According to r²SCAN+rVV10, Mo(NMe2)4 adsorbed on β-Si3N4(0001) with 6.0 F and 6.0 NH per nm² (coverage 0.67 per nm², intact) (remark: not checked against measurements) has an adsorption energy (negative if bound) of -0.62 eV. At the rev-vdW-DF2 level, CH3C(CH2)CH3 on the (111) surface of molybdenum (remark: this method missed its lab check) shows an adsorption energy E_ads (negative = bound) of -1.38 eV and a ΔE_form (ref. CH4(g) and H2(g)) of 1.91 eV. At the r²SCAN+rVV10//rev-vdW-DF2 level, Ru(acac)3 adsorbed on Ru(0001) precovered with 15.7 Si per nm² (1.59 nm² cell, acac: acetylacetonate) (remark: the same calculation in rev-vdW-DF2 missed its lab check on clean surfaces; the search may have missed a lower arrangement of the layer) shows an adsorption energy E_ads (negative = bound) of -1.08 eV. At the RPBE-D3//r²SCAN+rVV10 level, benzotriazole adsorbed on 4H-SiC(0001), with one OH on each top Si atom (coverage 1.02 per nm², intact) (remark: not checked against measurements; an idealized termination) shows an adsorption energy (negative if bound) of -0.59 eV. At the rev-vdW-DF2//r²SCAN+rVV10 level, the CH3F/α-Al2O3(0001) adsorption system, fluorinated surface with 15.3 bridging fluorine atoms/nm² (undissociated, 0.73 molecules/nm²) (remark: not checked against measurements) shows an adsorption energy (negative if bound) of -0.15 eV. According to ωB97M-V//r²SCAN+rVV10, aniline adsorbed on fluorinated monoclinic HfO2(-111), with 18.3 F per nm² (undissociated, 0.76 molecules/nm²) (remark: not checked against measurements; the surface is metastable, as it has a lower form; a bond of the surface opens) has an adsorption energy (negative if bound) of -1.69 eV. At the RPBE-D3//r²SCAN+rVV10 level, NbCl5 adsorbed on amorphous SiO2 with 4.1 OH per nm² (coverage 0.69 per nm², intact) (remark: the same calculation in r2SCAN+rVV10 missed its lab check; one small patch, and a learned potential made the glass; the surface is metastable, as it has a lower form) shows an adsorption energy (negative if bound) of -0.86 eV. At the RPBE//rev-vdW-DF2 level, MoOI4/MoSi2(110) (tetragonal phase, Mo/Si-terminated) (remark: the same calculation in rev-vdW-DF2 missed its lab check) shows an adsorption energy E_ads (negative = bound) of -4.09 eV and a formation energy relative to Mo(s), HI(g), H2O(g) and H2(g) of -4.99 eV.